DFT results

[SevenNet-l3i5 (machine-learned potential)] Ti3TaSn2 [P-3m1]: bulk modulus = 115 GPa